First-principles data

Bi24PtS48Sb7(101) surface (P1) by r2SCAN+rVV10 (remark: may be polar) -> γ_surf 0.40 J/m²
Ag2In2S5Zn(42-1) surface (C2) by DFT-r2SCAN -> γ_surf 0.49 J/m²
half-Heusler BiCuMg(110) surface (F-43m) by DFT-r2SCAN -> γ_surf 0.69 J/m²
Co2Ir(130) surface (Cmcm) by r2SCAN+rVV10 -> γ_surf 2.61 J/m²
CrGe2 (P6222), (10-12) surface, no spin by DFT-PBEsol (remark: may be polar) -> γ_surf 1.50 J/m²
Fe3Ni4(105) surface (I4/mmm) by DFT-r2SCAN -> γ_surf 2.32 J/m²
CrO9P3(11-20) surface (P-6c2) by r2SCAN+U -> γ_surf 1.14 J/m²
Co15Ga2Sm2(21-31) surface (R-3m) by DFT-r2SCAN -> γ_surf 2.02 J/m²
Ir7Ru(111) surface (Fm-3m) by DFT-r2SCAN -> γ_surf 2.58 J/m²
SiTi3(100) surface (P4_2/n) by DFT-r2SCAN -> γ_surf 2.08 J/m²
As2CaPd4(211) surface (P4_2/mnm) by DFT-r2SCAN -> γ_surf 1.01 J/m²
Sc5Si4 (P41212), (001) surface by DFT-r2SCAN -> γ_surf 1.46 J/m²
CsI3(102) surface (Pnma) by r2SCAN+rVV10 -> γ_surf 0.20 J/m²
Sr2NiNbO6 (I4/m), (121) surface by DFT-r2SCAN -> γ_surf 1.08 J/m²
AlNi2Sc(331) surface (Fm-3m), spin polarisation off by DFT-PBEsol -> γ_surf 1.87 J/m²
Al2Nb(11-21) surface (P6_3/mmc) by DFT-r2SCAN -> γ_surf 1.57 J/m²
NSbTi3(130) surface (Cmcm) by DFT-r2SCAN -> γ_surf 1.09 J/m²
HfNi2Si3(118) surface (I4/mmm), spin polarisation off by DFT-r2SCAN -> γ_surf 2.11 J/m²
AsCdSb(01-11) surface (P3m1) by r2SCAN+rVV10 -> γ_surf 0.47 J/m²
Sc5Ir4Si10 (P4/mbm), (110) surface by DFT-r2SCAN -> γ_surf 1.52 J/m²
HfPb7Sn8Te16(13-1) surface (C2/m) by r2SCAN+rVV10 -> γ_surf 0.36 J/m²
AlHf6N3(20-1) surface (P2_1/m) by DFT-r2SCAN -> γ_surf 1.60 J/m²
Cu2HfSn(110) surface (Fm-3m) by DFT-r2SCAN -> γ_surf 0.91 J/m²
CuGa2Zr(221) surface (P4/mmm) by DFT-r2SCAN -> γ_surf 1.68 J/m²
Ru3Sc5(10-11) surface (P6_3/mcm) by DFT-r2SCAN -> γ_surf 1.53 J/m²
BeO3Zn2(010) surface (Cc) by r2SCAN+rVV10 -> γ_surf 1.41 J/m²
BaGeSe4Zn(320) surface (Ama2) by r2SCAN+rVV10 (remark: may be polar) -> γ_surf 0.53 J/m²
Ag2ZnSiSe4 (I-4), (121) surface by r2SCAN+rVV10 -> γ_surf 0.52 J/m²
Ba3P4(100) surface (Fdd2) by r2SCAN+rVV10 -> γ_surf 0.58 J/m²
F4HKOTe(001) surface (P2_1) by r2SCAN+rVV10 -> γ_surf 0.19 J/m²
B2 IrSc(110) surface by DFT-r2SCAN -> γ_surf 2.09 J/m²
AlGePo (R-3m), (0001) surface by r2SCAN+D4 -> γ_surf 0.10 J/m²